HSE06 gives oxygen vacancy near the a-La2O3/a-HfO2 interface (a-HfO2 side, 4.1 Å from interface 2, site with 3 Hf nearest neighbors) (remark: one site in one model; this method missed its lab check) a Fermi contact coupling of 177Hf at the atom carrying the most spin, charge state -1 of -40.5 MHz.